Simulation summary

r²SCAN run on V2CN [P6_3/mmc] finished: bulk modulus B = 289 GPa